- isolated neutral Hf–Pt atom pair, lowest electronic state found, spin-unrestricted: scalar-relativistic r2SCAN (remark: spin-contaminated, so the true ground state's may differ) net number of unpaired electrons at 0.8 Å 2, net number of unpaired electrons at 1.5 Å 0.00, net number of unpaired electrons at 1.6 Å 0.00, net number of unpaired electrons at 1.8 Å 0.00, net number of unpaired electrons at 2 Å 0.00
- isolated neutral As–Ta atom pair, lowest electronic state found, spin-unrestricted: scalar-relativistic r2SCAN net number of unpaired electrons at 1.5 Å 4, net number of unpaired electrons at 2.2 Å 2
- an isolated pair of neutral Si and Zr atoms, lowest electronic state found, spin-unrestricted: scalar-relativistic r2SCAN net number of unpaired electrons at 1.8 Å 2, net number of unpaired electrons at 2 Å 2
- isolated neutral Cr–I atom pair, lowest electronic state found, spin-unrestricted: scalar-relativistic r2SCAN (remark: spin-contaminated, so the true ground state's may differ) net number of unpaired electrons at 0.35 Å 1, net number of unpaired electrons at 0.4 Å 3